Simulation summary

A C atom (bonded to H and 2 C; one of 5 alike) of intact adsorbed aniline on hydroxylated monoclinic HfO2(-111), with 2.3 terminal OH and 2.3 bridging OH per nm² (coverage 0.76 per nm²) was studied in PBEsol ΔSCF on r2SCAN+rVV10 geometries (remark: not checked against measurements), where its core-level C 1s binding-energy shift (relative to C bonded to H and 2 C in gaseous aniline, a mean over 5 such atoms) equals -0.12 eV. the transfer of one oxygen atom from HCHO* to the surface, leaving CH2*, on Rh(111) initially covered with 1.9 EtCp groups/nm² (lateral cell area: 1.57 nm²) was studied in RPBE//rev-vdW-DF2 (remark: not checked against measurements), where its reaction energy (each species adsorbed separately) equals -0.73 eV. a rearranged form of amorphous Si3N4 with F and NH, after adsorbing 5.2 HF per nm² (1.16 nm² cell) was studied in r2SCAN+rVV10 (remark: a rebuilt layer, which a real surface needn't reach; from a provisional projection; one patch of a glass that a learned potential made), where its mean H-N ICOHP (added H bonded to 1 N) equals -8.76 eV and its mean H-N bond order ICOBI (added H bonded to 1 N) equals 0.81. A C atom (in C4H13N2OZr; bonded to 3 H and N; one of 4 alike) of the adsorbed product of the step O-Zr(NMe2)3* + H2O → O-Zr(NMe2)2(OH)* + HNMe2 (earlier: Zr(NMe2)4 binds at O-H and loses NMe2 as HNMe2) on a-InGaZnO4 functionalized with OH at 6.9 groups/nm² (θ = 0.86 nm⁻²) was studied in r2SCAN ΔSCF on r2SCAN+rVV10 geometries (remark: not checked against measurements; one small patch, and a learned potential made the glass; the surface is metastable, as it has a lower form; the product may have lower forms), where its core-level C 1s binding-energy shift (relative to C bonded to 3 H and N in gaseous Zr(NMe2)4, a mean over 8 such atoms) equals -0.31 eV, its initial-state part of the C 1s shift (relative to C bonded to 3 H and N in gaseous Zr(NMe2)4, a mean over 8 such atoms) equals 0.41 eV and its final-state (screening) part of the C 1s shift (relative to C bonded to 3 H and N in gaseous Zr(NMe2)4, a mean over 8 such atoms) equals -0.72 eV. Interstitial Se in zinc-blende ZnSe (F-43m) (in its lowest form at each charge) was studied in DFT-HSE06 (remark: not checked against measurements), where its lowest principal value of the elastic dipole (positive if it expands the crystal) (charge 0) equals 8.5 eV, its middle principal value of the elastic dipole (positive if it expands the crystal) (charge 0) equals 11.6 eV and its highest principal value of the elastic dipole (positive if it expands the crystal) (charge 0) equals 13.9 eV. Within rev-vdW-DF2, an ordered monolayer of the thiol C11H25NS (R-SH → RS* + H*, R = 11-aminoundecyl, H* on a surface anion) on bare anatase TiO2(101) (2.58 molecules per nm², 1 per cell) (remark: this kind of calculation missed its lab check; such tilts were far too large; protons moved, so the layer isn't quite the equation's product) is found to have a tilt of the tails from the surface normal of 63 degrees. Within HISS, O vacancy with 2 added F atoms near the amorphous HfO2/amorphous SiO2 interface (5.5 Å deep in a-SiO2, measured from interface 1) (remark: one site in one model; not checked against measurements) is found to have a passivation reaction energy (negative if exothermic) exchanging atoms with F2 molecules (Fermi level at mid-gap of amorphous HfO2) of -8.24 eV and a passivation reaction energy (negative if exothermic) from 2 HF, releasing H2 (Fermi level at mid-gap of amorphous HfO2) of -2.16 eV. Within r2SCAN+rVV10, a supported Bi_6 cluster on Mo(110) with a half-monolayer (2×1) adlayer of O in 3-fold hollows (before reaction with the surface) (remark: this method missed its lab check; a larger cell may hold a lower, longer shape; the flat form isn't level) is found to have an energy of the heaped or upright form less the flat-lying form of 0.47 eV. Y on Zr's site in monoclinic ZrO2 (P21/c) (charge 0, spin 1/2, about C1 symmetry, nucleus: O with 2 Zr at 2.17 to 2.19 Å and 1 Y at 2.37 Å, with the most spin) was studied in PBEsol on HSE06 geometries (remark: a lower, rearranged state exists), where its isotropic ¹⁷O hyperfine coupling a equals -16.8 MHz, its axial ¹⁷O hyperfine coupling b (A∥ = a + 2b) equals -70.6 MHz, its quadrupole coupling eQVzz/h of ¹⁷O equals -8.08 MHz and its net spin on the atom (in its Voronoi cell) equals 0.488 electrons. Within DFT-HSE06, As_{Ga} in beta-gallium(III) oxide (C2/m) (charge +1, spin 1/2, on the Ga site with 4 O at a mean 1.84 Å, about Cs symmetry, nucleus: Ga with 6 O at 1.93 to 2.07 Å, 3.35 Å from the atom with the most spin, mean of 2 alike) (remark: this charge is never the stable one; the isotropic part lacks core polarization) is found to have a principal ⁶⁹Ga hyperfine value (smallest in size) of 33.7 MHz, a principal ⁶⁹Ga hyperfine value (middle in size) of 33.9 MHz and a principal ⁶⁹Ga hyperfine value (largest in size) of 42.1 MHz. Within DFT-r2SCAN, one I atom captured by the Ta monovacancy in tantalum monocarbide (Fm-3m) (I uptake from HI with H2 evolution, at a site bordered by 6 C, counting the cost of creating the vacancy by moving one Ta to its elemental phase) (remark: not checked against measurements) is found to have a solution energy (without zero-point energy) of 10.41 eV and a solution energy (with zero-point energy) of 10.43 eV. Within r2SCAN+rVV10, a neutral Bi atom on As's site in adsorbate-free AlAs(110) (lateral cell area of 1.36 nm²) is found to have a Bader charge of the Bi atom (in the top atomic layer) of -1.38 e, a Bader charge of the Bi atom (in the second atomic layer) of -1.77 e, a Bader charge of the Bi atom (in the third atomic layer) of -1.79 e, a Bader charge of the Bi atom (in the fourth atomic layer) of -1.80 e and a Bader charge of the Bi atom (in the sixth atomic layer) of -1.82 e. Within PBEsol on r2SCAN+rVV10 geometries, substitutional Al_Hf defect at the (010) 180° domain wall of Pca2_1 Hf0.5Zr0.5O2 (polar layers in register with the tetragonal pattern kept, cation planes alternating along c, -1% biaxial strain normal to the polar axis, -1 charge state, defect at non-polar parent-cell coordinates (0, 0, 0), one defect per 53 Å² wall area) (remark: not checked against measurements; the wall slides freely from some places; the wall is held partway through a step, so it depends on the defects' spacing; uncorrected for its images' field, which can attract the wall) is found to have a binding energy to the wall (positive if they attract) of 0.354 eV. Within rev-vdW-DF2, the reaction ZrCpCl3* + Al(CH3)2* → ZrCpCl2* + Al(CH3)2Cl* on Al-terminated D023-ZrAl3(110) (remark: this method missed its lab check; the barrier may be too low, as DFT didn't follow the whole path) is found to have an activation barrier from the separately adsorbed reactants of 0.16 eV. The reaction Hf(OH)* + 3 F* → Hf vacancy + HfF3(OH)(g) at a top Hf atom (originally bonded to 6 F; already out on the surface, 6.3 Å from its lattice site) on fluorinated (-111) surface of monoclinic HfO2 with 18.3 F atoms per nm² (1.31 nm² cell of a rebuilt version of the surface) was studied in r2SCAN+rVV10 (remark: not checked against measurements; the surface has many rebuilt forms, and lower ones may exist; the surface is metastable, as it has a lower form), where its desorption energy of the etch product equals 2.82 eV. An O atom (neighbours Zn at 1.93 Å (which has 4 O), In at 2.08 Å (4 O), In at 2.10 Å (5 O); 2.38 Å from the defect) at an O vacancy holding two H (charge 0; as two H on metals; the missing O was bonded to 2 In and 1 Ga; nearest metals Ga at 1.8 Å, In at 2.1 Å, In at 2.5 Å, Ga at 3.0 Å and Zn at 3.0 Å) in In-Ga-Zn oxide (amorphous, 2:3:1 metal atomic ratio) was studied in HSE06 on r2SCAN geometries (remark: such values missed their lab check; a learned potential made the glass), where its quadrupole coupling C_Q of ¹⁷O equals 4.97 MHz and its field-gradient asymmetry η equals 0.26. N on O's site with added H near the interface of amorphous Al2O3 on β-Ga2O3(-201) (β-Ga2O3, 1.1 Å from interface 1) was studied in DFT-r2SCAN (remark: one site in one model; not checked against measurements), where its binding energy (positive if bound) relative to interstitial H 4.3 Å into the β-Ga2O3 (Fermi level at mid-gap of β-Ga2O3) equals 1.20 eV and its binding energy (positive if bound) relative to interstitial H 4.3 Å into the β-Ga2O3 (Fermi level at the CBM of β-Ga2O3) equals 1.86 eV. CH2CHCH adsorbed on Si-terminated MnP-structured RhSi(011) (b < a < c) precovered with 6.3 Cl nm⁻² (lateral cell area: 1.58 nm²) was studied in rev-vdW-DF2 (remark: this method missed its lab check on clean surfaces), where its formation energy (against CH4(g) and H2(g)) equals 3.00 eV and its change in adsorption energy from the clean surface (positive if weaker) equals 0.44 eV. Within r2SCAN+rVV10 + harmonic transition-state theory on rescaled r2SCAN geometries and vibrations, Ar migration by the interstitial mechanism in TiAlN2 (I41/amd) (at rest Ar takes a site of N and pushes that atom out, in the fastest direction, within the (001) plane) (remark: not checked against measurements; the small cell strains the interstitial, raising its energy; the small cell strains the saddle, raising its energy; most of the impurity would be trapped at vacancies, so a measured diffusivity would be lower) is found to have a log10 of the diffusivity in m²/s (100 °C) of -39.9, a log10 of the diffusivity in m²/s (400 °C) of -25.2, a log10 of the diffusivity in m²/s (800 °C) of -18.3, an activation energy of diffusion (Arrhenius slope at 400 °C) of 2.45 eV and a log10 of the diffusion prefactor D0 in m²/s (400 °C) of -6.8. Within HSE06 on r2SCAN geometries, an O atom (bonded to 3 In and 1 Zn at 2.02 to 2.30 Å) in In-Ga-Zn oxide (amorphous, 10:1:1 metal atomic ratio) (defect-free, melt-quenched sample 6) (remark: such values missed their lab check; a learned potential made the glass) is found to have a quadrupole coupling C_Q of ¹⁷O of 2.96 MHz. Within r2SCAN on HSE06 geometries, the Ca_{Y}-Ge_{Y} complex in C-type yttria (charge +1, spin 1/2, on the Y site with 6 O at a mean 2.28 Å and the Y site with 6 O at a mean 2.28 Å, about C1 symmetry, nucleus: Y with 6 O at 2.19 to 2.43 Å, 2.29 Å from the atom with the most spin) (remark: the isotropic part lacks core polarization) is found to have an isotropic ⁸⁹Y hyperfine coupling a of 6.72 MHz and an axial ⁸⁹Y hyperfine coupling b (A∥ = a + 2b) of 0.17 MHz. the reaction 1/2 [Cu(Me-amd)]2(g) + Al(CH3)3(g) → Cu(s) + Al(Me-amd)(CH3)2(g) + CH3(g) (Me-amd: N,N'-dimethylacetamidinate) was studied in optB88-vdW//rev-vdW-DF2 (remark: this method missed its lab check, putting depositions too far uphill), where its electronic reaction energy equals -0.23 eV, its reaction free energy with each gas at 1 bar (200 °C) equals -0.68 eV, its reaction free energy with each gas at 1 bar (300 °C) equals -0.76 eV and its reaction free energy with each gas at 1 bar (400 °C) equals -0.84 eV. indium(III) arsenide (F-43m) ([100] tensile test under a steady hydrostatic tensile preload of 2 GPa, otherwise free to deform, stress and strain zeroed after preloading) was studied in RPBE, where its true tensile stress (at 15% tensile strain) equals 6.55 GPa, its true tensile stress (at 17.5% tensile strain) equals 7.43 GPa, its true tensile stress (at 20% tensile strain) equals 8.18 GPa, its true tensile stress (at 22.5% tensile strain) equals 8.81 GPa, its true tensile stress (at 25% tensile strain) equals 9.27 GPa and its true tensile stress (at 27.5% tensile strain) equals 9.59 GPa. Within DFT-r2SCAN, Ag at the coincidence interface of Ru(0001) with O-terminated α-quartz SiO2(0001) (substituting on the most compressed Ru site, one solute atom per 0.82 nm², matched at 13:4 surface cells, rotated by 13.9°, SiO2 strained by -0.9% and -0.9%) (remark: not checked against measurements; an idealized interface, with no sites tried inside the SiO2) is found to have a segregation energy from a substitutional site in bulk Ru (negative if bound) of -0.41 eV. Within BEEF-vdW on rev-vdW-DF2 geometries, an ordered monolayer of the alkyne C8H6 (R-C≡CH → RCC* + ½ H2, R = phenyl) on bare Ni(111) (remark: this kind of calculation missed its lab check) is found to have a packing density with the lowest energy per molecule (out of 3.21, 3.85 and 4.81) of 3.85 molecules/nm². an isolated Ir atom adsorbed on diamond(111) capped by a full monolayer of H, one per top C atom was studied in transition-state theory on HSE06//r2SCAN+rVV10 (remark: the same calculation in r2SCAN+rVV10 missed its lab check on barriers; it has partly or wholly broken a bond of the surface; the prefactor is assumed, and may be tenfold off), where its rate per path of hopping in the easiest direction (25 °C) equals 5.8e-14 s⁻¹, its rate per path of hopping in the easiest direction (100 °C) equals 1.2e-08 s⁻¹, its rate per path of hopping in the easiest direction (250 °C) equals 0.016 s⁻¹ and its rate per path of hopping in the easiest direction (400 °C) equals 41 s⁻¹. Within harmonic transition-state theory on RPBE//rev-vdW-DF2, H loss from CoH(PF3)4* to give Co(PF3)4* and H* on the Si-terminated (111) facet of CoSi2 already carrying 6.1 Si adatoms per nm² (lateral cell area: 1.49 nm²) (remark: the surface itself rearranges; the barrier may be too low, as DFT didn't follow the whole path) is found to have a log10 of the backward rate constant in s⁻¹ (300 °C, per site at unit coverages) of 1.5. Bromine diffusing interstitially in ruthenium monosilicide (Pm-3m) (kick-out of Si by Br, highest saddle point for 3D diffusion, Br coordinated by 3 Si and 6 Ru, host Si atoms displaced from their lattice sites) was studied in DFT-r2SCAN (remark: rough, from a coarse k-mesh), where its relaxation volume equals 34.2 Å³. Within HSE06 ΔSCF on r2SCAN+rVV10 geometries, a surface O atom (bonded to 2 In, and to Ti of the adsorbate; 0.1 Å below the adsorbate-free surface's top heavy atom) beside reacted TiCl4 (split into Cl3Ti (on In and O) and Cl (on In)) on clean bixbyite In2O3(111) surface (θ = 0.56 nm⁻²) (remark: its lab check passed, but had no case like this; other products may be lower) is found to have a core-level O 1s binding energy (from the vacuum level of the adsorbate-free surface, calibrated to one measured line) of 535.55 eV and a core-level O 1s binding-energy shift (relative to the substrate's own line) of 0.65 eV. A Ga atom (with a share of the trapped electrons; neighbours O at 1.86, 1.88 and 1.96 Å; nearest metal Ga at 2.46 Å; 1.48 Å from the defect) at an O vacancy (charge 0; the missing O was bonded to 3 Ga; nearest metals Ga at 1.5 Å, Ga at 1.9 Å, Ga at 2.2 Å, Ga at 3.1 Å and Zn at 3.4 Å) in amorphous GaZnO_x (Ga/Zn = 2/1) was studied in r2SCAN ΔSCF (remark: not checked against measurements; a learned potential made the glass; includes a lasting rearrangement of the glass), where its core-level Ga 2p binding-energy shift (relative to its element's mean in the defect-free film) equals -0.38 eV. Within RPBE//rev-vdW-DF2, the reaction Ni(CH2CHCH2)(Cp)* → Ni(CH2CHCH)(Cp)* + H* on Ni/Si-terminated NiSi(010) (axes b < a < c) (remark: this method puts whole depositions too far uphill; an adsorbate's ring lies on the surface, and has nearly left its metal) is found to have a reaction energy (each species adsorbed separately) of -0.58 eV. the reaction CH3OH* → CH3* + OH* on Al/Cu-terminated θ-CuAl2(101) was studied in rev-vdW-DF2 (remark: this method missed its lab check), where its activation barrier from the adsorbed reactant equals 1.11 eV and its energy of the transition state relative to the gas-phase reactant equals 0.38 eV.